When a (10-10) slab of Al2S3 [R-3c, #167] (7.0 Å slab) is calculated with HSE06 hybrid DFT, the electron affinity χ is 3.70 eV.

We ran DFT (PBEsol) on ZrGeO4 [P21/c] and found that its Zr–neighbour distance averaged over the 6 closest atoms is 2.173 Å.